Computed values

formula, symmetry, functional, result
Ba6RuAu, R-3, r²SCAN, total DOS at the Fermi energy calculated with SOC 0.65 per eV per atom
BaSrYBiO₆, "P222, No. 16", r2SCAN + spin-orbit coupling, spin-splitting energy ΔE (VB) 0.00 meV; CB spin splitting 0.00 meV
C4H16I4N2O2Pb, P21/c, r2SCAN+rVV10, effective hole mass parallel to b 0.43 m_0; hole effective mass at 6° from the c* axis 0.45 m_0; hole band mass in a direction inclined at 6° to [100] 0.64 m_0
LaTe₂O₅Br, "I4/mmm, No. 139", r2SCAN+rVV10, valence-band hole effective mass within the ab plane 1.2 m_0; hole effective mass along the c axis 6.5 m_0
Cs2GaVF6, R-3m, r2SCAN+U, vanadium site moment 1.55 μ_B
Li₂YInS₄, "P2/m, No. 10", r2SCAN + spin-orbit coupling, spin-splitting energy ΔE (VB) 0.00 meV; valence-band linear Rashba/Dresselhaus spin-splitting coefficient 0.00 eV Å; CB spin splitting 0.00 meV; conduction-band spin-splitting coefficient α 0.00 eV Å
SrPuI₄, "C2/m, No. 12", r2SCAN+rVV10, Sr 4d contribution to N(EF) in states per eV per Sr atom 0.007; Pu 6d contribution to N(EF) in states per eV per Pu atom 0.024; Pu 5f contribution to N(EF) in states per eV per Pu atom 0.55; I 5p contribution to N(EF) in states per eV per I atom 0.003
Mg₂Pt₅Sn, "Pbam, No. 55", r²SCAN, average volume per atom 15.8 Å³/atom
CoNi₅, "C2/m, No. 12", r²SCAN, ⟨V_Bader⟩(Co) 10.3 Å3; ⟨V_Bader⟩(Ni) 10.6 Å3
Ra4Hf3S10, I4/mmm, r2SCAN+rVV10, ⟨V_Bader⟩(Ra) 30.6 Å3; ⟨V_Bader⟩(Hf) 11.9 Å3; ⟨V_Bader⟩(S) 29.1 Å3
In₂Bi, "Cmcm, No. 63", r2SCAN+rVV10, average volume per atom 28.4 Å³/atom
LaMn2Si2B, P4/mmm, r²SCAN, ε′(633 nm) 0.12; imaginary part of the relative permittivity at 633 nm 18